Computed values

TmRu$_3$B$_2$ in P6/mmm by r2SCAN → unscreened plasma energy of free electrons 4.55 eV, least unscreened plasma energy over polarisations 3.89 eV, plasmonic quality −ε1/ε2 at 633 nm 0.24, sunlight absorbed by an opaque piece 38 %, daylight through a 10 nm film 33 %, mean interband ε2 from 800 to 2500 nm 43
SrMg$_2$Au$_2$Zn$_2$ in R$\bar{3}$m by r2SCAN → unscreened plasma energy of free electrons 5.97 eV, least unscreened plasma energy over polarisations 4.00 eV, lowest plasmon 8.89 eV, plasmonic quality −ε1/ε2 at 633 nm 1.6, sunlight absorbed by an opaque piece 28 %, daylight through a 10 nm film 48 %
TaReSi in P-62m by r2SCAN → unscreened plasma energy of free electrons 2.96 eV, least unscreened plasma energy over polarisations 2.33 eV, sunlight absorbed by an opaque piece 46 %, daylight through a 10 nm film 16 %, mean interband ε2 from 800 to 2500 nm 32
Ni$_5$In$_3$Ge$_2$ in Cmcm by r2SCAN → unscreened plasma energy of free electrons 4.50 eV, least unscreened plasma energy over polarisations 3.19 eV, lowest plasmon 14.46 eV, plasmonic quality −ε1/ε2 at 633 nm 0.01, sunlight absorbed by an opaque piece 44 %, daylight through a 10 nm film 32 %
YNiSb in P6$_3$/mmc by r2SCAN → unscreened plasma energy of free electrons 2.86 eV, least unscreened plasma energy over polarisations 2.54 eV, lowest plasmon 15.75 eV, sunlight absorbed by an opaque piece 54 %, daylight through a 10 nm film 39 %, width of hyperbolic range 0.04 eV
Ca$_2$Ni$_2$Rh$_3$B$_4$ in Fmmm by r2SCAN → unscreened plasma energy of free electrons 2.65 eV, least unscreened plasma energy over polarisations 2.09 eV, lowest plasmon 11.85 eV, plasmonic quality −ε1/ε2 at 633 nm 0.12, sunlight absorbed by an opaque piece 48 %, daylight through a 10 nm film 30 %
Ru$_2$Ir$_3$ in P2$_1$/m by r2SCAN → unscreened plasma energy of free electrons 7.51 eV, least unscreened plasma energy over polarisations 7.05 eV, sunlight absorbed by an opaque piece 27 %, daylight through a 10 nm film 8 %, width of hyperbolic range 0.00 eV, mean interband ε2 from 800 to 2500 nm 47
Y2GeSb in Cmcm by r2SCAN+rVV10 → unscreened plasma energy of free electrons 2.60 eV, least unscreened plasma energy over polarisations 1.79 eV, lowest plasmon 15.20 eV, sunlight absorbed by an opaque piece 55 %, daylight through a 10 nm film 31 %, width of hyperbolic range 0.00 eV
Ca$_3$Pd$_3$Cu$_2$ in Cmcm by r2SCAN → unscreened plasma energy of free electrons 3.60 eV, least unscreened plasma energy over polarisations 3.20 eV, lowest plasmon 7.87 eV, plasmonic quality −ε1/ε2 at 633 nm 0.35, sunlight absorbed by an opaque piece 42 %, daylight through a 10 nm film 39 %
Co3Pd5 in P4/mmm by r2SCAN → unscreened plasma energy of free electrons 6.36 eV, least unscreened plasma energy over polarisations 5.67 eV, plasmonic quality −ε1/ε2 at 633 nm 0.59, sunlight absorbed by an opaque piece 29 %, daylight through a 10 nm film 21 %, width of hyperbolic range 0.00 eV
ZrRhPd in Cm by r2SCAN → unscreened plasma energy of free electrons 3.94 eV, least unscreened plasma energy over polarisations 3.46 eV, lowest plasmon 10.28 eV, sunlight absorbed by an opaque piece 45 %, daylight through a 10 nm film 20 %, width of hyperbolic range 0.00 eV
Mn2Fe2Ni2GaAl in P-4m2 by r2SCAN → unscreened plasma energy of free electrons 3.52 eV, lowest plasmon 16.41 eV, sunlight absorbed by an opaque piece 43 %, daylight through a 10 nm film 23 %, width of hyperbolic range 0.00 eV, mean interband ε2 from 800 to 2500 nm 37
Sc$_2$Hf$_2$Zr$_3$ in C2/m by r2SCAN → unscreened plasma energy of free electrons 3.17 eV, least unscreened plasma energy over polarisations 2.55 eV, lowest plasmon 7.33 eV, sunlight absorbed by an opaque piece 41 %, daylight through a 10 nm film 22 %, width of hyperbolic range 0.00 eV
Au$_2$Al in Pnma by r2SCAN → unscreened plasma energy of free electrons 6.78 eV, least unscreened plasma energy over polarisations 5.77 eV, plasmonic quality −ε1/ε2 at 633 nm 0.73, sunlight absorbed by an opaque piece 25 %, daylight through a 10 nm film 17 %, width of hyperbolic range 0.00 eV
HfTiSbAs in P$\bar{6}$m2 by r2SCAN → unscreened plasma energy of free electrons 2.16 eV, least unscreened plasma energy over polarisations 1.83 eV, lowest plasmon 18.29 eV, sunlight absorbed by an opaque piece 48 %, daylight through a 10 nm film 26 %, width of hyperbolic range 0.00 eV
YNi$_3$Ga$_2$ in P$\bar{6}$2m by r2SCAN → unscreened plasma energy of free electrons 3.19 eV, least unscreened plasma energy over polarisations 3.00 eV, lowest plasmon 14.47 eV, plasmonic quality −ε1/ε2 at 633 nm 0.14, sunlight absorbed by an opaque piece 39 %, daylight through a 10 nm film 28 %
ScMoGe in Pnma by r2SCAN → unscreened plasma energy of free electrons 3.02 eV, least unscreened plasma energy over polarisations 2.48 eV, lowest plasmon 18.35 eV, sunlight absorbed by an opaque piece 47 %, daylight through a 10 nm film 20 %, width of hyperbolic range 0.00 eV
Sc$_2$NiAs$_2$ in P6$_3$/mmc by r2SCAN → unscreened plasma energy of free electrons 2.11 eV, least unscreened plasma energy over polarisations 1.75 eV, lowest plasmon 17.63 eV, sunlight absorbed by an opaque piece 54 %, daylight through a 10 nm film 29 %, width of hyperbolic range 0.06 eV
CaRh$_6$Sn$_6$ in Immm by r2SCAN → unscreened plasma energy of free electrons 4.06 eV, least unscreened plasma energy over polarisations 1.90 eV, lowest plasmon 15.44 eV, sunlight absorbed by an opaque piece 44 %, daylight through a 10 nm film 29 %, width of hyperbolic range 0.69 eV
NbWMo$_4$ in Cmmm by r2SCAN → unscreened plasma energy of free electrons 7.29 eV, least unscreened plasma energy over polarisations 7.23 eV, lowest plasmon 10.95 eV, plasmonic quality −ε1/ε2 at 633 nm 0.05, sunlight absorbed by an opaque piece 34 %, daylight through a 10 nm film 16 %
NbIr$_6$Zn$_5$ in Cmmm by r2SCAN → unscreened plasma energy of free electrons 5.23 eV, least unscreened plasma energy over polarisations 4.95 eV, lowest plasmon 19.74 eV, sunlight absorbed by an opaque piece 44 %, daylight through a 10 nm film 22 %, width of hyperbolic range 0.00 eV
Th6AsSe2S3 in C2/m by r2SCAN → unscreened plasma energy of free electrons 4.44 eV, least unscreened plasma energy over polarisations 3.97 eV, lowest plasmon 13.35 eV, plasmonic quality −ε1/ε2 at 633 nm 1.5, sunlight absorbed by an opaque piece 34 %, daylight through a 10 nm film 61 %
NiCuSi in P2$_1$/m by r2SCAN → unscreened plasma energy of free electrons 6.02 eV, least unscreened plasma energy over polarisations 5.28 eV, lowest plasmon 18.71 eV, plasmonic quality −ε1/ε2 at 633 nm 0.59, sunlight absorbed by an opaque piece 34 %, daylight through a 10 nm film 30 %
Rh4AgGa5 in P4/mmm by r2SCAN → unscreened plasma energy of free electrons 3.98 eV, least unscreened plasma energy over polarisations 3.88 eV, lowest plasmon 18.43 eV, plasmonic quality −ε1/ε2 at 633 nm 0.30, sunlight absorbed by an opaque piece 41 %, daylight through a 10 nm film 29 %
LaCu$_{11}$Al in C2/m by r2SCAN → unscreened plasma energy of free electrons 4.33 eV, least unscreened plasma energy over polarisations 3.55 eV, lowest plasmon 12.37 eV, plasmonic quality −ε1/ε2 at 633 nm 0.88, sunlight absorbed by an opaque piece 30 %, daylight through a 10 nm film 30 %
EuPdCd in Pnma by r2SCAN → unscreened plasma energy of free electrons 3.61 eV, least unscreened plasma energy over polarisations 3.28 eV, lowest plasmon 11.19 eV, plasmonic quality −ε1/ε2 at 633 nm 0.37, sunlight absorbed by an opaque piece 39 %, daylight through a 10 nm film 33 %
PtInSb in P4/nmm by r2SCAN → unscreened plasma energy of free electrons 5.57 eV, least unscreened plasma energy over polarisations 4.74 eV, lowest plasmon 13.85 eV, plasmonic quality −ε1/ε2 at 633 nm 0.09, sunlight absorbed by an opaque piece 40 %, daylight through a 10 nm film 29 %
Sc$_2$SbTe in R$\bar{3}$m by r2SCAN+rVV10 → unscreened plasma energy of free electrons 4.14 eV, least unscreened plasma energy over polarisations 3.89 eV, lowest plasmon 16.20 eV, sunlight absorbed by an opaque piece 60 %, daylight through a 10 nm film 42 %, width of hyperbolic range 0.00 eV
Cs2Hg5 in C2/m by r2SCAN → unscreened plasma energy of free electrons 2.69 eV, least unscreened plasma energy over polarisations 2.24 eV, lowest plasmon 6.47 eV, sunlight absorbed by an opaque piece 57 %, daylight through a 10 nm film 50 %, width of hyperbolic range 0.00 eV
Al₂Au₂Tb in P4/nmm by r2SCAN → unscreened plasma energy of free electrons 5.56 eV, least unscreened plasma energy over polarisations 4.70 eV, lowest plasmon 12.53 eV, plasmonic quality −ε1/ε2 at 633 nm 0.52, sunlight absorbed by an opaque piece 37 %, daylight through a 10 nm film 39 %
Nb3WB4 in Pm by r2SCAN → unscreened plasma energy of free electrons 5.23 eV, least unscreened plasma energy over polarisations 4.52 eV, lowest plasmon 23.53 eV, sunlight absorbed by an opaque piece 42 %, daylight through a 10 nm film 23 %, width of hyperbolic range 0.00 eV
Mg$_4$Pd$_{15}$Cu in P4/mmm by r2SCAN → unscreened plasma energy of free electrons 5.23 eV, least unscreened plasma energy over polarisations 5.02 eV, plasmonic quality −ε1/ε2 at 633 nm 0.49, sunlight absorbed by an opaque piece 31 %, daylight through a 10 nm film 26 %, width of hyperbolic range 0.00 eV